## BaLa2F8 [P4/mmm]
DFT (r2SCAN) results
first-neighbor distance r(La–F): 2.44 Å
first-neighbor distance r(Ba–F): 2.68 Å

## Sr2LaTi2O7 [Cm]
r2SCAN+U results
first-neighbor distance r(Ti–O): 1.87 Å
first-neighbor distance r(La–O): 2.30 Å
first-neighbor distance r(Sr–O): 2.45 Å

## Y3NiRh2In3 [P-62m]
DFT (r2SCAN) results
first-neighbor distance r(Ni–In): 2.66 Å
first-neighbor distance r(Rh–In): 2.87 Å
first-neighbor distance r(Y–Rh): 2.96 Å

## Ti4Ta2In3N3 [C2/c]
DFT (r2SCAN) results
first-neighbor distance r(Ti–N): 2.09 Å
first-neighbor distance r(Ta–N): 2.12 Å
first-neighbor distance r(Ti–In): 2.98 Å

## Li3U3VSe8 [R-3m]
DFT (r2SCAN) results
first-neighbor distance r(V–Se): 2.70 Å
first-neighbor distance r(Li–Se): 2.81 Å
first-neighbor distance r(U–Se): 2.86 Å

## SrFeGaP [P4/nmm]
DFT (r2SCAN) results
first-neighbor distance r(Fe–P): 2.31 Å
shortest Ga–Ga bond length: 2.71 Å
first-neighbor distance r(Sr–P): 3.12 Å

## AuSc6S4 [Cmcm]
DFT (r2SCAN) results
first-neighbor distance r(Sc–S): 2.54 Å
first-neighbor distance r(Au–Sc): 2.80 Å

## C6H12N10O3 [P-1]
r2SCAN+rVV10 results
first-neighbor distance r(H–O): 0.98 Å
first-neighbor distance r(H–N): 1.01 Å
first-neighbor distance r(C–H): 1.08 Å
first-neighbor distance r(C–O): 1.23 Å
shortest N–N bond length: 1.29 Å
first-neighbor distance r(C–N): 1.32 Å